{"formula": "K3Sr2NpS6", "sg": "C2/m", "case": "237Np Mössbauer spectrum", "xc": "r2SCAN+rVV10", "Np isomer shift δ (vs. NpAl2) [mm/s]": -20}